Simulation summary

Sc6Te2S(10-4) surface (space group P21/c) by r²SCAN → surface formation energy 0.95 J/m²
ordered Ta0.5Nb0.5O2(110) surface (space group C2/m) by r²SCAN → surface formation energy 1.10 J/m²
Ba2P7Cl(111) surface (space group P21/m) by r²SCAN → surface formation energy 0.28 J/m²
gamma-Sr2GeSe4(010) surface by r²SCAN+rVV10 → surface formation energy 0.56 J/m²
chalcopyrite silver indium telluride(102) surface by r²SCAN+rVV10 → surface formation energy 0.42 J/m²
LaCoNiAs2 (space group P4/nmm), (111) surface, no spin by r²SCAN → surface formation energy 1.13 J/m²
Ni2GaS3(13-1) surface (space group Cc) by r²SCAN → surface formation energy 0.60 J/m²
Sb4Se2S(0001) surface (space group R-3m) by r²SCAN+D4 → surface formation energy 0.15 J/m²
Hf6Co16Ge7 (space group Fm-3m), (110) surface by r²SCAN → surface formation energy 2.12 J/m²
Ti2MoZn(103) surface (space group P4/mmm) by r²SCAN+rVV10 → surface formation energy 2.42 J/m²
ordered TaGa1.5Al1.5(113) surface (space group P-4m2) by r²SCAN → surface formation energy 1.76 J/m²
HgCd2Te3 (space group Imm2), (130) surface by r²SCAN+rVV10 → surface formation energy 0.37 J/m²
A15 Nb3Si (space group Pm-3n), (310) surface by r²SCAN → surface formation energy 2.28 J/m²
Bi4MgO9(11-1) surface (space group P2/c) by r²SCAN → surface formation energy 0.49 J/m²
Zr5Te6(10-10) surface (space group P-3m1) by PBEsol → surface formation energy 0.82 J/m²
Ti3N2(10-14) surface (space group R-3c) by r²SCAN → surface formation energy 2.49 J/m²
Mo6Fe11C5 (space group C2/m), (22-1) surface by r²SCAN → surface formation energy 2.54 J/m²
BaCaGe (space group Pnma), (101) surface by r²SCAN → surface formation energy 0.57 J/m²
SrYCuS3 (space group Pnma), (101) surface by r²SCAN+rVV10 → surface formation energy 0.79 J/m²
Fe2Ir(105) surface (space group I4/mmm) by r²SCAN → surface formation energy 2.66 J/m²
Sr2Pt4As3(001) surface (space group I-4m2) by r²SCAN → surface formation energy 0.95 J/m²
LaFeGe3(111) surface (space group I4mm) by r²SCAN → surface formation energy 1.07 J/m²
Lu2MgS4(210) surface (space group Pnma) by r²SCAN → surface formation energy 0.82 J/m²
Hf2Zn3(130) surface (space group Cmcm) by r²SCAN → surface formation energy 1.88 J/m²
Cu2ZnSiTeSe3(221) surface (space group Cm) by r²SCAN → surface formation energy 0.42 J/m²
CaCu10Zn2(111) surface (space group Fmmm) by r²SCAN → surface formation energy 1.33 J/m²
hexagonal chromium disilicide(0001) surface, no spin by r²SCAN → surface formation energy 2.00 J/m²
Cs3LuI6(131) surface (space group C2) by r²SCAN+rVV10 → surface formation energy 0.16 J/m²
stannite CuZn2InS4(110) surface by r²SCAN → surface formation energy 0.54 J/m²
Au2Ga2Te3Se(11-1) surface (space group C2) by r²SCAN → surface formation energy 0.19 J/m²
monazite-type bismuth phosphate(001) surface by r²SCAN → surface formation energy 0.49 J/m²
infinite-layer SrFeO2(101) surface by r²SCAN → surface formation energy 0.95 J/m²